PBEsol gives a neutral W vacancy in WO3 [Cmmm] (under +0.75% of biaxial strain in the (110) plane, 32-atom cell) a mean outward shift of the defect site's first shell of neighbours of -0.029 Å and a largest shift of a host atom of 0.202 Å.
PBE gives rorisite (CaFCl) [P4/nmm] a lattice constant a of 3.906 Å and a lattice constant c of 6.965 Å. In the lab, CaFCl (P4/nmm) shows a = 3.894, c = 6.818 Å (PbFCl type, single crystal, X-ray diffraction).
PBE gives the (010) surface plane of GeSiSn [Cm, no. 8] (H-terminated 6.3 Å slab) an ionization energy of 4.8 eV.
LDA predicts that Ge₃Si [Cmcm, no. 63] has a computed band gap of 0.3 eV.
LDA predicts that a neutral H interstitial in Cd2VAsO7 [Cm] (33-atom cell) has a computed widest gap near the Fermi level of 2.594 eV and a computed gap between filled and empty levels of 0.034 eV.
PBEsol predicts that the (11-20) surface of Pb2SSe [P3m1] (7.6 Å film) has a mean distance to the nearest neighbour of 2.724 Å, a distance between the film's outermost nuclei of 5.092 Å and a shortest distance between two atoms of 2.649 Å.
PBEsol predicts that a Ga atom occupying a Ni lattice site (Ga(Ni)) (next to 8 Fe and 4 Pt) in CoFe₄Ni₂Pt [P4/mmm, no. 123] (substitution level 1/8) has a substitution energy of -0.6 eV.
PBEsol predicts that BaSrZr2O6 [Imm2] has a mean electron mass of 0.65 m_e.
PBEsol predicts that the (010) surface plane of Ru₂Si₃WZr₃ [Amm2, no. 38] (17.7 Å thick) has a mean distance to the nearest neighbour of 2.557 Å, a distance between the film's outermost nuclei of 16.29 Å and a shortest distance between two atoms of 2.388 Å.
r2SCAN+D3(BJ) predicts that neutral S on the Mo site (S(Mo)) (site 1 of 2) in Mo₂S₈TaTi [Pmm2, no. 25] (24-atom supercell) has a mean outward shift of the defect site's first shell of neighbours of 0.100 Å and a largest shift of a host atom of 0.212 Å.
PBEsol predicts that a neutral Pb vacancy defect (Vac(Pb)) (next to 4 Ge) in Ge₂Pb₃Si [P3m1, no. 156] (24-atom supercell, elemental reference states) has a defect formation energy of 0.6 eV.
LDA gives the (010) surface of Al5P2As2Sb [Imm2] (6.0 Å film) a surface energy of 1.0 J/m2.
PBEsol gives the (001) surface plane of rutile-type molybdenum dioxide (6.7 Å thick) a density of states within about 0.2 eV of the Fermi level of 0.233 states/eV per atom.
PBE gives a N atom occupying an O lattice site (N(O)) (next to 1 Cd, 1 Ga and 2 In) in CdGaInO₄ [Imma, no. 74] (substitution level 1/16) a lattice constant a of 6.285 Å, a lattice constant b of 6.500 Å, a lattice constant c of 9.078 Å, a mean distance from the doped site to its 4 nearest neighbours of 2.140 Å and a change in volume per atom of 0.378 %.
PBEsol gives AgCo [P6̄m2, no. 187] a density of states within about 0.2 eV of the Fermi level of 1.186 states/eV per atom, a mean Fermi velocity of 2.981 10⁵ m/s, a spin polarisation near the Fermi level of -74.50 % and a largest spin moment on one atom of 1.808 μB.
PET-OMat-S (machine-learned potential) predicts that CoGe₂Ni [Pmn2₁, no. 31] has a volume of 13 Å³/atom.